DFT results

transition-state theory on r2SCAN+rVV10 run on hydrogenated amorphous silicon carbide (a-SiC:H, 42 at.% H, Si40C44H60 cell), reaction Si-CH3 + H2 → Si-H + CH4 of one molecule with one Si-CH3 bond, at one 1.88 Å bond picked as typical, with the attacked Si bonded to 4 C, and the leaving C to 3 H and 1 Si at angles of 106°, 108° and 120° to the bond (remark: not checked against measurements; the glass is a bond-switching model; other bonds change too; may be several orders of magnitude too high; no tunnelling or back reaction) finished: decadic logarithm of the rate coefficient in s⁻¹ for a molecule in the site neighbouring the bond at 25 °C = -35.9, log₁₀ of the pseudo-first-order rate constant per bond in s⁻¹, in equilibrium with gas at 1 bar and 25 °C = -44.5
r2SCAN+rVV10//PBE0-D3(BJ) run on gas-phase reaction NbCl3 → NbCl2 + Cl (remark: not checked against measurements) finished: molar reaction enthalpy at 298 K = 428.9 kJ/mol
LAK on r2SCAN geometries run on amorphous In-Ga-Zn oxide (In:Ga:Zn = 1:3:6), Ga atom (neighbours O at 1.78, 1.82 and 1.84 Å; nearest metal Ga at 2.62 Å; 5.09 Å from the defect) at an O vacancy (charge +1; the missing O was bonded to 1 Ga and 3 Zn; nearest metals Zn at 2.1 Å, Zn at 2.2 Å, Zn at 2.5 Å, Ga at 2.5 Å and Ga at 3.1 Å) (remark: not checked against measurements; a learned potential made the glass; the isotropic part lacks core polarization; this form is never the stable one in HSE06) finished: ⁶⁹Ga isotropic hyperfine coupling constant = 666 MHz, smallest-magnitude principal value of the ⁶⁹Ga hyperfine tensor = 596 MHz, gallium-69 principal hyperfine parameter A of intermediate magnitude = 601 MHz, ⁶⁹Ga hyperfine coupling A_zz (largest-magnitude principal value) = 800 MHz
B2GP-PLYP-D3(BJ)//ωB97X-D3(BJ) run on gaseous Ta(NEt)Cl3, name: trichloro(ethylimido)tantalum (remark: not checked against measurements) finished: ionization energy without geometry relaxation = 9.97 eV, adiabatic ionisation energy = 9.39 eV, vertical electron affinity EA_v = 0.55 eV, adiabatic EA = 0.98 eV, vertical detachment energy (VDE) of the anion = 1.54 eV